formula  space group  system  functional  Drude plasma frequency [eV]
V3AlC (vanadium aluminum carbide)  Pm-3m  wavelength: 450, thickness: 10  PBEsol, from the optical spectrum  3.20
IrPd3Pt4P (iridium palladium platinum phosphide)  Cmcm  wavelength: 633, thickness: 10  PBEsol, from the optical spectrum  2.79